Simulation summary

## glassy InGaZnO$_4$, O atom (bonded to 1 In, 1 Ga and 2 Zn; to 1 In, 1 Ga and 1 Zn without the defect; 2.60 Å from the defect) at interstitial H (charge -1; as a hydroxyl; nearest metals Ga at 2.4 Å, In at 2.5 Å, In at 2.7 Å, In at 2.9 Å and In at 3.1 Å)
r2SCAN meta-GGA results
remark: not checked against measurements; a learned potential made the glass; metals trap two of the electrons, and in HSE06 such forms are almost never as stable as charge +1; includes a lasting rearrangement of the glass; without the cell's charged background, about 0.2 eV higher per unit of positive charge; with the core hole its sign may differ
initial-state O 1s binding energy relative to the average for oxygen in the defect-free film: -0.39 eV
change in the atom's initial-state O 1s binding energy on introducing the defect: -0.20 eV

## a-In–Ga–Zn–O with cation ratio In:Ga:Zn = 2:3:1, O atom (bonded to 3 In; 3.95 Å from the defect) at an O vacancy (charge +2; the missing O was bonded to 1 In and 2 Ga; nearest metals In at 2.2 Å, Ga at 2.2 Å, Ga at 2.3 Å, In at 3.4 Å and Zn at 3.4 Å)
r2SCAN meta-GGA results
remark: not checked against measurements; a learned potential made the glass; without the cell's charged background, about 0.2 eV higher per unit of positive charge; with the core hole its sign may differ
initial-state O 1s binding energy relative to the average for oxygen in the defect-free film: -0.27 eV
change in the atom's initial-state O 1s binding energy on introducing the defect: -0.12 eV